Calculated properties

bismuth indium fluoride (BiInF<sub>8</sub>) [No. 12] | r2SCAN with spin-orbit coupling | Rashba contribution to the spin texture at the conduction band edge (r2SCAN): 0.00 % | valley splitting at the valence band maximum (r2SCAN): 0.000 meV